| Compound | Space group | Method | Remark | Top optical phonon [cm-1] |
|---|---|---|---|---|
| MgYRu | Cmcm, #63 | PET-OMAD-S (machine-learned potential) | doubtful: it relaxed to a cell whose proportions differ from the given one's by over 8%; without LO-TO splitting | 388 |